GaAs, complex of Si incorporated on the As sublattice and Mg incorporated on the Ga sublattice (SiAs–MgGa) by r²SCAN => E(d = 4.7 Å) − E(nearest pair) for q = -2 (lowest found) -0.66 eV